tetragonal Pt<sub>2</sub>Si<sub>2</sub>TiZr (P-4m2), N substituting for Si (site 2 of 2), 1/8 substitution; BEEF-vdW; substitution energy 3.61 eV